Computed values

- RbCu₃O₂ (P-3m1, no. 164): r2SCAN+U calculated least direct gap 1.99 eV, calculated band gap with spin-orbit coupling 1.86 eV
- ZrMo₂N₄ (Cc, no. 9): HSE06 hybrid DFT calculated least direct gap 1.57 eV
- GaP (P42/mnm): HSE06 hybrid DFT calculated least direct gap 2.08 eV [measured: GaP (F-43m): smallest direct gap 2.78 eV (298 K, at zone centre)]
- ZrSn₃O₈ (Pmmm, no. 47): HSE06 hybrid DFT calculated least direct gap 3.36 eV
- CuAlSi₂N₄ (Pc, no. 7): HSE06 hybrid DFT calculated least direct gap 4.00 eV
- NaLiMg2Al(PO4)3 (Iba2): HSE06 hybrid DFT calculated least direct gap 7.14 eV
- wurtzite Ge₀.₅Si₀.₅: HSE06 hybrid DFT calculated least direct gap 1.10 eV
- Be₄Al₂O₇ (R3m, no. 160): HSE06 hybrid DFT calculated least direct gap 7.40 eV
- GeSiB₂As₄O₁₃ (P1, no. 1): r2SCAN0 calculated least direct gap 7.01 eV, calculated band gap with spin-orbit coupling 6.87 eV, density 3.16 g/cm³, energy above competing phases 56 meV/atom
- InGaAsP (Pmm2, no. 25): HSE06 hybrid DFT calculated least direct gap 1.08 eV
- InGa₅N₆ (P31m, no. 157): HSE06 hybrid DFT calculated least direct gap 2.62 eV, density 6.32 g/cm³, energy above competing phases 30 meV/atom
- AgP₂ (P2₁/c, no. 14): HSE06 hybrid DFT calculated least direct gap 1.34 eV
- RbBaP (Pbcn, no. 60): HSE06 hybrid DFT calculated least direct gap 2.13 eV, calculated band gap with spin-orbit coupling 2.04 eV
- Al₃Ge₂As₃ (R3m, no. 160): HSE06 hybrid DFT calculated least direct gap 1.50 eV
- HgIn₂Se₂ (P-6m2, no. 187): HSE06 hybrid DFT calculated least direct gap 1.28 eV, calculated band gap with spin-orbit coupling 1.24 eV
- Mg2SnGeN4 (I-4): HSE06 hybrid DFT calculated least direct gap 2.96 eV, calculated band gap with spin-orbit coupling 2.95 eV